Simulation summary

## α-quartz SiO2 in P3221, C on O's site next to P on Si's site, charge 0, spin 1/2, about C1 symmetry, nucleus: P with 3 O at 1.57 to 1.58 Å and 1 C at 1.64 Å, part of the defect, 1.64 Å from the atom with the most spin
PBEsol on HSE06 geometries results
remark: the isotropic part lacks core polarization; in a test radical the isotropic part was over 25% off the all-electron value
isotropic ³¹P hyperfine coupling constant: -102 MHz
axial hyperfine parameter b of phosphorus-31 (with A∥ = a + 2b): 14.9 MHz

## a-InGaZnO4 (low density, 4.75 g/cc), H atom (neighbours In at 1.70 Å (which has 3 O); nearest O at 3.18 and 3.24 Å; H at 2.27 Å) at an O vacancy holding two H (charge 0; as two H on metals; the missing O was bonded to 2 In and 1 Ga; nearest metals Ga at 1.9 Å, In at 2.3 Å, In at 2.3 Å, In at 3.5 Å and Zn at 4.0 Å)
DFT-r2SCAN results
remark: such values missed their lab check, which had only other elements; a learned potential made the glass
²H quadrupole coupling C_Q (eQV_zz/h): 0.067 MHz
quadrupolar asymmetry parameter ηQ: 0.01